VCoAg (space group No. 44), (100) surface plane, slab thickness = 4.4 Å by GGA-PBE (remark: doubtful) => work function 4.06 eV